Simulation summary

Calculations on SnSi6C7 (R3m) (-2% biaxial strain in the (11-20) plane) with DFT (PBE) yield an atomic volume of 11 A^3/atom.
With DFT (PBEsol), we obtain for Ga<sub>3</sub>AlN<sub>4</sub> (No. 38) (ε_[010] = -1%, uniaxial) a distance from aluminum to the furthest atom in its first coordination sphere of 1.907 Å and a ⟨ε<sub>⊥</sub>⟩ of 0.249 %.